Crystal & System & Method & Remark & Result \\
\hline
amorphous Ga-Zn-O with Ga:Zn = 5:1 & O atom (bonded to 3 Ga at 1.89 to 1.97 Å), undefected host, quenched structure no. 4 & HSE06 on r²SCAN geometries & such values missed their lab check; a learned potential made the glass; the sign means little, as η is near 1 & ¹⁷O quadrupolar coupling constant C_Q -4.49 MHz \\
amorphous In-Ga-O with In:Ga = 1:5 & O atom (bonded to 2 Ga; 2.81 Å from the defect) at interstitial H (charge -1; as H on metal; nearest metals Ga at 1.6 Å, Ga at 2.3 Å, Ga at 2.4 Å, Ga at 2.8 Å and Ga at 3.0 Å) & HSE06 on r²SCAN geometries & such values missed their lab check; a learned potential made the glass; usually not the lowest form at this charge & ¹⁷O quadrupolar coupling constant C_Q -6.09 MHz \\
amorphous oxide with a metal composition of In:Ga:Zn = 1:4:1 & O atom (bonded to 3 Ga; 2.81 Å from the defect) at an O vacancy with one H 2.6 Å away (charge -1; as H on metal; the missing O was bonded to 1 In and 2 Ga; the metals nearest to the vacant site are Ga at 1.4 Å, In at 1.9 Å, Ga at 2.1 Å, Zn at 3.1 Å and Ga at 3.4 Å) & r2SCAN & such values missed their lab check; a learned potential made the glass; metals trap two of the electrons, and in HSE06 such forms are almost never as stable as charge +1 & ¹⁷O quadrupolar coupling constant C_Q 4.22 MHz; electric-field-gradient (EFG) asymmetry η 0.58 \\
amorphous In-Zn oxide (In:Zn = 2:1) & O atom (bonded to 3 In and 1 Zn; 2.75 Å from the defect) at an O vacancy holding one H (charge +1; as H on metal; the missing O was bonded to 3 In and 1 Zn; nearest metals In at 2.1 Å, Zn at 2.4 Å, In at 2.6 Å, In at 2.7 Å and In at 3.0 Å) & r2SCAN & such values missed their lab check; a learned potential made the glass; includes a lasting rearrangement of the glass & ¹⁷O quadrupolar coupling constant C_Q 0.57 MHz; electric-field-gradient (EFG) asymmetry η 0.88 \\
amorphous oxide with a metal composition of In:Ga:Zn = 2:3:1 & O atom (bonded to 2 In, 1 Ga and 1 Zn at 1.92 to 2.36 Å), undefected host, quenched structure no. 6 & r2SCAN & such values missed their lab check; a learned potential made the glass; the sign means little, as η is near 1 & ¹⁷O quadrupolar coupling constant C_Q 1.32 MHz; electric-field-gradient (EFG) asymmetry η 0.90 \\
amorphous In-Zn-O with In:Zn = 1:2 & O atom (bonded to 4 Zn; 3.76 Å from the defect) at interstitial H (charge -1; as a hydroxyl; nearest metals Zn at 2.2 Å, Zn at 2.2 Å, Zn at 2.6 Å, In at 2.7 Å and In at 2.9 Å) & LAK on r²SCAN geometries & such values missed their lab check; a learned potential made the glass; it may ionize in a larger cell; metals trap two of the electrons, and in HSE06 such forms are almost never as stable as charge +1 & ¹⁷O quadrupolar coupling constant C_Q 0.97 MHz \\
amorphous In-Ga-Zn oxide (In:Ga:Zn = 1:3:6) & O atom (bonded to 4 Zn at 1.92 to 2.10 Å), defect-free, quenched sample 5 & HSE06 on r²SCAN geometries & such values missed their lab check; a learned potential made the glass & ¹⁷O quadrupolar coupling constant C_Q -1.69 MHz \\
amorphous Ga-Zn oxide (Ga:Zn = 1:1) & O atom (neighbours Zn at 1.88 Å (which has 4 O), Ga at 1.92 Å (5 O), Zn at 1.95 Å (4 O); 2.62 Å from the defect) at interstitial H (charge -1; as H on metal; nearest metals Ga at 1.5 Å, Zn at 2.8 Å, Zn at 2.9 Å, Ga at 3.1 Å and Ga at 3.2 Å) & r2SCAN & such values missed their lab check; a learned potential made the glass; usually not the lowest form at this charge & ¹⁷O quadrupolar coupling constant C_Q 4.13 MHz; electric-field-gradient (EFG) asymmetry η 0.06 \\